First-principles data

When the (10-14) surface of SbSiTe3 (R-3) (ending in Te over Te, Sb and Si, from the bulk band edges) is calculated with HSE06, the electron affinity is 4.04 eV.

We ran r2SCAN+rVV10 on cubic K₃OBr (Pm3̄m, cubic) and found that its energy above hull (E_hull) is 3 meV atom⁻¹, its crystal binding energy relative to isolated atoms is 2.94 eV/atom and its volumetric mass density is 2.59 g/cm^3.

We ran HSE06 on an interstitial hydrogen atom in triclinic AlYBa₂Se₅ (P1̄, triclinic) and found that its transition level (+/-) above E_v is 1.77 eV and its transition level (+/-) below E_c is 0.76 eV.

When substitutional zirconium on the indium site in tetragonal SnIn₂ZnP₄ (I4̄2m, tetragonal) is calculated with r2SCAN with HSE06 band edges (remark: further charges may be stable), the ZPL energy for hole capture by the 0 charge state is 1.12 eV, the reorganization energy for hole capture by the q = 0 defect is 0.11 eV, the emission peak energy for radiative hole capture in charge state 0 is 1.02 eV and the PL FWHM (300 K, hole capture, initial charge 0) is 0.17 eV.

When an arsenic-on-phosphorus antisite in CuPt-ordered GaAs₀.₅P₀.₅ (R3m, rhombohedral) (in the growth environment that most promotes this defect) is calculated with r2SCAN with HSE06 band edges (remark: Its formation energy is below zero at every Fermi level, so either the crystal takes up this defect in bulk, or a competing phase that would limit it isn't listed), the formation energy at the VBM for charge state 0 is -0.17 eV.

When a magnesium-on-gallium antisite in tetragonal Ga₂MgGeN₄ (I4̄2m, tetragonal) is calculated with r2SCAN with HSE06 band edges (remark: further charges may be stable), the number of unpaired spins in charge state 0 is 1 and the number of unpaired spins in charge state -1 is 0.00.

When tetragonal MoTaC(110) (P4/nmm, tetragonal) (outermost layer MoTaC, subsurface MoTaC) is calculated with r2SCAN, the outward displacement of the outermost Ta atoms relative to the slab centre is -0.15 Å, the outward displacement of the outermost Mo atoms relative to the slab centre is -0.06 Å and the outward displacement of the outermost C atoms relative to the slab centre is 0.08 Å.

When substitutional titanium on the hafnium site complexed with substitutional nitrogen on the oxygen site in monoclinic hafnia (P2₁/c, monoclinic) is calculated with HSE06 (remark: the host may rearrange around N_O–Ti_Hf(+5)), the net spin moment at charge +5 is 0 μB.